an M-phase (P21/c) Hf<sub>0.5</sub>Zr<sub>0.5</sub>O<sub>2</sub> (-111) film with 5 layers of metal ions and vacuum on both sides (Hf and Zr on alternating planes, each surface covered with 1 HCl per 44 Å² cell) was studied in r²SCAN+rVV10 (remark: the same calculation in HSE06 missed its lab check; sensitive to the arrangement of H; the k-mesh can miss a band edge), where its ionisation energy (from the bulk band edge, mean of both faces) equals 7.37 eV.